Computed values

Compound	System	Method	Remark	ΔE<sub>B</sub>(In 3d) with respect to the pristine-film In average [eV]
InGaZnO<sub>4</sub> in the amorphous phase	In atom (with a share of the trapped electrons; neighbours O at 2.17, 2.28 and 2.34 Å; nearest metal In at 2.97 Å; 3.02 Å from the defect) at interstitial H (charge -1; as a hydroxyl; nearest metals Ga at 2.5 Å, Ga at 2.5 Å, Ga at 2.8 Å, Ga at 2.9 Å and In at 3.0 Å)	HSE06 ΔSCF on r2SCAN geometries	not checked against measurements; a learned potential made the glass; metals trap two of the electrons, and in HSE06 such forms are almost never as stable as charge +1; includes a lasting rearrangement of the glass; without the cell's charged background, about 0.2 eV higher per unit of positive charge	-0.09